Calculated properties

compound  symmetry  theory  remark  static εr
Si3Ge3N8  C2, #5  PBEsol  -  11
In2AlGaS6  R3, #146  PBEsol  doubtful  22